At the r2SCAN+U level, BaFe2O8P2 in P1, No. 1 (at a temperature of 300 K) shows a median speed of the phonons responsible for heat conduction along the easiest heat-flow direction of 2.1 km s⁻¹ and a median lifetime of heat-carrying phonons along the direction of highest thermal conductivity of 4.4 ps.
According to HSE06 + spin-orbit coupling, electron transport in zinc dinitrate in R-3, No. 148 (remark: The electrons are so heavy that they may hop rather than move in bands, which the calculation assumes) has a thermoelectric power (TEP) at 600 K with doping of 1e+18 per cubic centimetre of -823 μV K⁻¹, a thermoelectric power (TEP) at 600 K with doping of 1e+19 per cubic centimetre of -624 μV K⁻¹, a thermoelectric power (TEP) at 600 K with doping of 1e+20 per cubic centimetre of -426 μV K⁻¹ and a thermoelectric power (TEP) at 600 K with doping of 1e+21 per cubic centimetre of -230 μV K⁻¹.